Simulation summary

At the LDA level, YSc2AlN4 (Pmmm) (remark: doubtful: the cell and its end members may not have kept one structure) shows an energy of mixing from YSc3N4 and YAl3N4 in the Pmmm structure of 13.43 meV/atom.